Computed values

Mg₂Cd₄ZnS₇ (R3̄m) (ε_biax = -1% in the (0001) plane) was studied in PBE, where its energy difference ΔE with respect to the unstrained lattice equals 1.709 meV atom⁻¹ and its ⟨σ_∥⟩ (tension positive) equals -1.432 GPa. SiO₂ (Ima2) ([100] axis strained uniaxially by +1%) was studied in non-SCC DFTB (tight binding), where its energy difference ΔE with respect to the unstrained lattice equals 0.202 meV atom⁻¹ and its σ_uniaxial (tensile > 0) equals 0.415 GPa. Within PBE, a sheet of PbO (in-plane strain: +2%, biaxial) is found to have an energy difference ΔE with respect to the unstrained lattice of 4.328 meV atom⁻¹ and an average in-plane stress σ_2D (+ tensile, − compressive) of 0.946 N/m. KLaBi (I4/mmm) (applied [001]–[100] shear of +6.75%) was studied in PET-OMAD-S (machine-learned potential), where its energy difference ΔE with respect to the unstrained lattice equals 4.358 meV atom⁻¹ and its shearing stress equals 0.512 GPa. Ba2CaTi3O9 (Amm2) (-1.5% biaxial strain in the (001) plane) was studied in rigid-ion Morse (force field) (remark: doubtful), where its energy difference ΔE with respect to the unstrained lattice equals 6.206 meV atom⁻¹ and its ⟨σ_∥⟩ (tension positive) equals -5.489 GPa. Within PET-MAD-S 1.6 (machine-learned potential), Ta₂GaC MAX phase (P6₃/mmc) ([0001] axis strained uniaxially by +1%) is found to have an energy difference ΔE with respect to the unstrained lattice of 0.962 meV atom⁻¹ and a σ_uniaxial (tensile > 0) of 2.171 GPa. Within PBE, IrCo3Si4 (R3) (-3% biaxial strain in the (0001) plane, other dimensions held) is found to have an energy difference ΔE with respect to the unstrained lattice of 36.91 meV atom⁻¹ and a ⟨σ_∥⟩ (tension positive) of -18.07 GPa. FeNiB₂ (Amm2) (ε_biax = -1% in the (001) plane) was studied in MACE-MPA-0 (machine-learned potential), where its energy difference ΔE with respect to the unstrained lattice equals 1.919 meV atom⁻¹ and its ⟨σ_∥⟩ (tension positive) equals -4.003 GPa. hexagonal close-packed Al (applied [11̄00]–[112̄0] shear of +1.5%) was studied in PBEsol, where its energy difference ΔE with respect to the unstrained lattice equals 0.371 meV atom⁻¹ and its shearing stress equals 0.344 GPa. Within MACE-MPA-0 (machine-learned potential), CdZnW2O8 (P2) (-2% biaxial strain in the (001) plane) is found to have an energy difference ΔE with respect to the unstrained lattice of 5.632 meV atom⁻¹ and a ⟨σ_∥⟩ (tension positive) of -3.808 GPa. Within MACE-MPA-0 (machine-learned potential), rock-salt LaAs (Fm-3m) (-1% biaxial strain in the (001) plane) is found to have an energy difference ΔE with respect to the unstrained lattice of 3.079 meV atom⁻¹ and a ⟨σ_∥⟩ (tension positive) of -1.689 GPa. MgZnO₂ (P4/mmm) ([110] axis strained uniaxially by -3%) was studied in rigid-ion Morse (force field), where its energy difference ΔE with respect to the unstrained lattice equals 7.457 meV atom⁻¹ and its σ_uniaxial (tensile > 0) equals -9.108 GPa. SiSn (P6₃mc) (ε_biax = -0.5% in the (0001) plane) was studied in LDA, where its energy difference ΔE with respect to the unstrained lattice equals 0.655 meV atom⁻¹ and its ⟨σ_∥⟩ (tension positive) equals -0.791 GPa. In₈P₆AsSb (Cm) (applied [001]–[010] shear of +3.38%) was studied in GFN1-xTB (tight binding), where its energy difference ΔE with respect to the unstrained lattice equals -0.894 meV atom⁻¹ and its shearing stress equals 0.662 GPa. Within PBE, InGaAsSb (Pmm2) (ε_biax = +1.6% in the (100) plane) is found to have an energy difference ΔE with respect to the unstrained lattice of 4.770 meV atom⁻¹ and a ⟨σ_∥⟩ (tension positive) of 1.528 GPa. Na₆Cl₅Br (Cmmm) (ε_biax = -0.5% in the (010) plane) was studied in PBE, where its energy difference ΔE with respect to the unstrained lattice equals 0.361 meV atom⁻¹ and its ⟨σ_∥⟩ (tension positive) equals -0.274 GPa.